Calculated properties

According to r²SCAN ΔSCF, an O atom (neighbours Zn at 2.00 Å (which has 4 O), Zn at 2.01 Å (4 O), In at 2.14 Å (6 O), In at 2.34 Å (6 O)) in a-InGaZnO (In:Ga:Zn = 5:1:6) (defect-free, quenched sample 6) (remark: not checked against measurements; a learned potential made the glass) has a ΔBE(O 1s) relative to the O mean in the defect-free film of -0.04 eV. According to a collision-limit estimate on ωB97M(2)//PBE0-D3(BJ), the gas-phase reaction AlBr3(py) → AlBr3 + pyridine (py: pyridine) (remark: not checked against measurements) has a log10 of an upper bound on the high-pressure rate constant in s⁻¹ at 200 °C of 0.1. According to harmonic transition-state theory on RPBE//rev-vdW-DF2, the bond scission HCOOH(a) → HCOO(a) + H(a) on Mo(321) with an ethylbenzene adlayer of 1.2 molecules/nm² (1.67 nm² cell, PhEt: ethylbenzene) (remark: any barrier to entering the layer is left out) has a log10 of the reactive uptake coefficient at 300 °C, excluding site blocking by the layer of -0.5. According to one-shot HSE06 on r²SCAN+rVV10 orbitals and geometries, a free-standing (001) film of 6 cation layers cut from antipolar orthorhombic (Pbca) Hf0.5Zr0.5O2 (indexed on a 10.0 × 5.2 × 5.1 Å cell, Hf and Zr in alternate planes, bare, doped with 1 Sr for Hf and 1 O vacancy per 53 Å² cell, dopants in the middle layers) (remark: not checked against measurements; the doped film is only metastable; includes a rearrangement of a face) has a solution energy E_sol referenced to NaCl-type SrO and monoclinic HfO₂ of 0.707 eV per Sr. According to rev-vdW-DF2, Ir(211) precovered with 4.4 Al/nm² and bearing adsorbed Ir(C₂H₄)₂(acac) (1.82 nm² cell, acac: acetylacetonate) (remark: an adsorbed state may be short-lived) has an intra-adsorbate Ir–O bond length of 2.18 Å. According to r²SCAN with semicore states, an O atom (bonded to 2 In and 1 Ga at 1.82 to 2.19 Å) in a-InGaZnO (In:Ga:Zn = 3:2:1) (defect-free, quenched sample 7) (remark: such values missed their lab check; a learned potential made the glass) has a nuclear quadrupole coupling constant C_Q of ¹⁷O of 3.68 MHz. According to LAK on r²SCAN geometries, a Ga atom (bonded to 4 O and 1 H; to 4 O without the defect; 1.79 Å from the defect) at an O vacancy with one H 2.5 Å away (charge -1; as H on metal; the missing O was bonded to 1 Ga and 3 Zn; the metals nearest to the vacant site are Ga at 1.6 Å, Zn at 1.6 Å, Zn at 1.7 Å, Zn at 2.5 Å and Ga at 3.2 Å) in amorphous oxide of Ga and Zn in the atomic ratio 1:5 (remark: such values missed their lab check; a learned potential made the glass; metals trap two of the electrons, and in HSE06 such forms are almost never as stable as charge +1) has a C_Q(⁷¹Ga) of 21.6 MHz. At the HSE06 ΔSCF on r²SCAN+rVV10 geometries level, a surface Al atom (bonded to 3 O, and to 2 O of the adsorbate; 0.5 Å below the adsorbate-free surface's top heavy atom) beside reacted acetylacetone (enol) (split into C5H7O2 (on Al) and H (on O)) on bare non-crystalline Al₂O₃ (coverage 0.90 per nm²) (remark: one small patch, and a learned potential made the glass; other products may be lower) shows a ΔBE(Al 2p3/2) vs. the substrate peak of -0.02 eV. At the ωB97M-V/SMD//B3LYP-D4 level, Si–N bond cleavage by aqueous HF₂⁻ in the silicon nitride cluster model SiF₃-NHSiH₃ (6 further explicit waters, etchant at 1 mol/L, associative path) (remark: this method missed its lab check) shows an electronic energy of the fourth transition state relative to the separated reactants (Si-F forms) of -47.9 kJ/mol, a ΔEel for separated reactants → Int4 (adduct) of -118.3 kJ mol⁻¹, an electronic energy of the fifth transition state relative to the separated reactants (Si-N breaks and H transfer) of -76.8 kJ/mol and a relative electronic energy of the product complex (separated reactants set to zero) of -108.3 kJ mol⁻¹. At the r²SCAN+rVV10 level, a loss peak (mostly the O-H stretch of OH bonded to two Hf) in the infrared difference spectrum (after less before, reacting groups only, field normal to the surface, 20 cm-1 line width) of the step O-H* + O-HfCl3* → (O)2HfCl2* + HCl (earlier: HfCl4 binds at O-H and loses Cl as HCl) on amorphous HfO2 with 6.7 OH per nm² (1.2 nm² cell) (remark: not checked against measurements; one small patch, and a learned potential made the glass; the product may have lower forms) shows an infrared (IR) absorption intensity lost per simulation cell, as for one line of the same height of 17 km/mol. According to r²SCAN, molybdenum incorporated on the zinc sublattice in zinc-blende SZn [F4̄3m] has a net atomic charge of Mo from Bader analysis, defect charge state +2 of 1.53 e and a net atomic charge of Mo from Bader analysis, defect charge state -2 of 0.82 e. At the r²SCAN on HSE06 geometries level, nitrogen incorporated on the oxygen sublattice paired with magnesium incorporated on the titanium sublattice in anatase (O₂Ti) (charge 0, spin 1/2, about Cs symmetry, nucleus: O with 3 Ti at 1.91 to 1.99 Å, 2.69 Å from the atom with the most spin, mean of 2 alike) shows a CQ(¹⁷O) of -0.80 MHz and a Voronoi spin population of the atom of 0.017 electrons. At the r²SCAN on HSE06 geometries level, silicon incorporated on the gallium sublattice paired with lithium incorporated on the gallium sublattice in beta-Ga₂O₃ (charge 0, spin 1/2, on the Ga site with 4 O at a mean 1.84 Å and the Ga site with 4 O at a mean 1.84 Å, about C1 symmetry, nucleus: Ga with 4 O at 1.83 to 1.87 Å, 3.34 Å from the atom with the most spin) (remark: the isotropic part lacks core polarization; in a test radical the isotropic part was over 25% off the all-electron value) shows an isotropic hf interaction constant a of ⁶⁹Ga of -20.6 MHz and a Ga-69 dipolar hyperfine constant A_dip (A∥ = A_iso + 2A_dip) of 0.59 MHz. According to HSE06 on r²SCAN geometries, a Ga atom (bonded to 5 O; to 4 O without the defect; 2.87 Å from the defect) at interstitial H (charge -1; as a hydroxyl; nearest metals Ga at 2.5 Å, Zn at 2.5 Å, Zn at 2.6 Å, Ga at 2.7 Å and In at 2.9 Å) in a-InGaZnO (In:Ga:Zn = 1:3:2) (remark: such values missed their lab check; a learned potential made the glass; metals trap two of the electrons, and in HSE06 such forms are almost never as stable as charge +1; includes a lasting rearrangement of the glass) has a C_Q(⁷¹Ga) of 11.5 MHz. According to DD-r²SCAN, a vacancy on the gallium sublattice paired with zinc incorporated on the gallium sublattice in wurtzite GaN (net spin 1 μB at charge +1 and 0 μB at charge 0) (remark: the same atoms are lower as another defect; such values missed their lab check) has a FWHM at 0 K of the luminescence from electron capture by a centre of charge +1 of 0.43 eV. At the DD-RSH-CAM level, arsenic at an interstitial site in ordered Mg₀.₂₅Zn₀.₇₅Se [P4̄3m] (an ordered alloy) shows a shortest As–Zn bond length, q = +1 of 2.37 Å and a shortest As–Zn bond length, q = -1 of 2.38 Å. At the LAK with a full core hole on r²SCAN geometries level, an O atom (neighbours Zn at 1.87 Å (which has 3 O), Zn at 1.96 Å (4 O), Zn at 1.97 Å (5 O), In at 2.26 Å (5 O); 2.96 Å from the defect) at an O vacancy (charge +2; the missing O was bonded to 1 Ga and 2 Zn; nearest metals Zn at 2.4 Å, Zn at 2.5 Å, Ga at 3.0 Å, Zn at 3.1 Å and Ga at 3.3 Å) in a-InGaZnO (In:Ga:Zn = 1:1:2) (remark: such values missed their lab check; a learned potential made the glass) shows an O K-edge XAS onset shift vs. the same atom in the defect-free structure of -0.66 eV and an O K-edge NEXAFS centroid shift referenced to the same atom without the defect of 0.11 eV. According to a mean-field microkinetic model on r²SCAN+rVV10//rev-vdW-DF2 (worse than guessing on published processes), thermal ALD of HfSi on Si-terminated HfSi(210) (axes b < c < a) from Hf(CH3)2Cp2, then SiHCl3, then H2 (doses: 10 Pa for 2 s then 100 Pa for 10 s then 100 Pa for 10 s, with 5 s purges) (remark: this model missed its lab check; the model has no sink for the precursor's carbon, so any that stays limits growth; some by-products' volatility is assumed; no growth of HfSi, with solid HfC favoured; that may be false, as this functional puts deposition too far uphill) has a net Hf deposition per ALD cycle at 100 °C of 0.00 atoms/nm², a net Si deposition per ALD cycle at 100 °C of 0.00 atoms/nm², a net Hf deposition per ALD cycle at 400 °C of 0.00 atoms/nm² and a net Si deposition per ALD cycle at 400 °C of 0.00 atoms/nm². According to r²SCAN on r²SCAN+rVV10 geometries, a surface Al atom (bonded to 7 Al, and to Cl and Ti of the adsorbate; 0.2 Å above the adsorbate-free surface's top heavy atom) beside the adsorbed product of the step TiCl4 → TiCl3* + Cl* on bare Al(111) surface (coverage 0.91 per nm²) (remark: the product may have lower forms) has a Bader effective charge of aluminum in the ground state of 0.43 e and a Bader charge on core-ionised Al, counting the hole's positive charge of -0.79 e. According to PBEsol on r²SCAN geometries, Si_Ti substitutional defect in amorphous Ti₄₇N₃₃O₂₀ (mean over sites) (remark: not checked against measurements; a learned potential made the glass; only 1 site gave a value; sites were chosen for an easy hop of the host's atom) has a binding energy to a neighboring Ti vacancy (positive = attractive) of 0.45 eV and a vacancy-mechanism activation energy referenced to Ti self-diffusion, ΔEm − Eb with Eb positive for attraction of -1.02 eV. According to r²SCAN+rVV10, h-BN-like Al₀.₇₅Sc₀.₂₅N with 6.25% Hf and 2.08% compensating vacancies on the cation sublattice, constrained to be planar (clamped to the wurtzite phase's (0001) plane at +2% biaxial strain, one quasi-random Al32Sc12Hf3N48 cell) has an effective coordination number around N of 4.0 and an average bond length of N of 1.958 Å. At the rev-vdW-DF2 level, 2L WS₂ (R-type, AbA BcB → AbA CaC sliding) (at +1% biaxial strain, sites lettered from the bottom, anions in capitals) (remark: not checked against measurements) shows an interlayer shear strength of 493 MPa. At the r²SCAN + one-dimensional multiphonon theory with HSE06 coupling level, a vacancy on the aluminum sublattice paired with carbon incorporated on the nitrogen sublattice in w-AlN (net spin 1 μB at charge +1 and 0 μB at charge 0, in a metastable form at charge +1) (remark: it has rearranged away from the named sites; one charge is never the lowest (negative U); the same atoms are lower as another defect; such values missed their lab check badly, and real capture can be far faster) shows a direct multiphonon hole capture cross-section at 300 K, charge state 0 of 7.4e-18 cm². At the r²SCAN level, oxygen at an interstitial site in CTa₂ [P3̄m1] (most stable site, O next to 4 Ta) shows a net Bader charge of oxygen of -1.34 e and an O Bader volume of 8.4 Å³. According to transition-state theory on RPBE//r²SCAN+rVV10, the reaction O-H* + O-Cu(hfac)* → (O)2Cu* + Hhfac (later ligand exchange; following O-H* + Cu(hfac)2 → O-Cu(hfac)* + Hhfac; the grafted Cu is bonded to one O and one OH of the surface) on a-SiO₂ surface, OH coverage 4.1 nm⁻² (1.45 nm² cell) (remark: r2SCAN+rVV10 missed its lab check on barriers; a higher saddle may lie on the way; a lower path may exist; may be largely strain; one patch of a glass that a learned potential made) has a decadic logarithm of the kinetic constant for passing over the barrier, k in s⁻¹, at 100 °C of -8.6, a decadic logarithm of the kinetic constant for passing over the barrier, k in s⁻¹, at 200 °C of -4.1, a decadic logarithm of the kinetic constant for passing over the barrier, k in s⁻¹, at 300 °C of -1.2 and a decadic logarithm of the kinetic constant for passing over the barrier, k in s⁻¹, at 400 °C of 0.9. According to rev-vdW-DF2, the reaction Hf(N(CH3)2)2Cp(NH)* → Hf(N(CH3)2)Cp(NH)* + N(CH3)2* on Hf/N-terminated HfN(100) (remark: this method missed its lab check) has a forward barrier Ea,fwd, referenced to the adsorbed reactant of 0.48 eV. According to r²SCAN, the Ti-O pair (Ti on Ru's site and interstitial O) in Ru [P6₃/mmc] (96-site supercell, 1.86 Å apart, sharing no host neighbours, O beside 3 Ru) (remark: not checked against measurements) has a pair binding energy (positive when binding is favorable) of 1.031 eV. At the HSE06 on r²SCAN geometries level, an In atom (bonded to 5 O; 3.88 Å from the defect) at an O vacancy (charge 0; the missing O was bonded to 4 In; nearest metals In at 1.7 Å, In at 2.4 Å, In at 2.5 Å, In at 2.8 Å and Zn at 3.7 Å) in amorphous oxide of In and Zn in the atomic ratio 2:1 (remark: such values missed their lab check, which had only other elements; a learned potential made the glass; includes a lasting rearrangement of the glass; the sign means little, as η is near 1) shows a ¹¹⁵In quadrupole coupling C_Q (eQV_zz/h) of 159 MHz. At the r²SCAN+rVV10 level, the reaction Si-Si + CH3OH → Si-OCH3 + H-Si of one molecule with one Si-Si bond in hydrogenated a-Si containing 10 atomic percent hydrogen (represented by H₁₂Si₁₀₈) (at one 2.36 Å bond picked as typical, with the attacked Si bonded to 4 Si, and the leaving Si to 4 Si at angles of 88°, 102° and 111° to the bond) (remark: this method missed its lab check on reaction energies; a learned potential made the glass; some cells of the glass have a lower form) shows an overall reaction energy from the free gas molecule and guest-free glass to the product (negative if downhill) of 1.16 eV. At the r²SCAN ΔSCF level, a Zn atom (with a share of the trapped electrons; neighbours O at 1.94, 1.98 and 1.99 Å; nearest metal Zn at 2.39 Å; 3.46 Å from the defect) at interstitial H (charge -1; as a hydroxyl; nearest metals Zn at 2.2 Å, Zn at 2.4 Å, Ga at 2.4 Å, Zn at 2.7 Å and Zn at 2.8 Å) in a-InGaZnO (In:Ga:Zn = 1:3:6) (remark: not checked against measurements; a learned potential made the glass; metals trap two of the electrons, and in HSE06 such forms are almost never as stable as charge +1; includes a lasting rearrangement of the glass; without the cell's charged background, about 0.2 eV higher per unit of positive charge) shows a ΔBE(Zn 2p) relative to the Zn mean in the defect-free film of -0.41 eV. According to LAK on r²SCAN geometries, a Zn atom (bonded to 4 O at 1.97 to 2.11 Å) in amorphous oxide of In and Zn in the atomic ratio 5:1 (defect-free, quenched sample 5) (remark: such values missed their lab check; a learned potential made the glass) has a ⁶⁷Zn quadrupole coupling C_Q (eQV_zz/h) of 24.2 MHz. According to ωB97M-V/SMD//B3LYP-D4, the aqueous cleavage of the Si-Ge bond of SiH-Ge at a corner of a ten-atom cage cut from silicon and capped with H, as on a (111) face, with Si elsewhere (a cluster model of SiGe) by HF (3 further explicit waters, etchant at 1 mol/L, an alternative to the lowest path found, direct path with no adduct) (remark: this method missed its lab check; ωB97M-V's barriers for Ge and SiGe are far above those from measured etch rates) has a Gibbs free energy barrier at 25 °C (largest rise from the reactants or any preceding minimum) of 114.4 kJ mol⁻¹.